[RS-DDH] InNbF6 (Fm-3m): calculated minimum direct band gap = 6.504 eV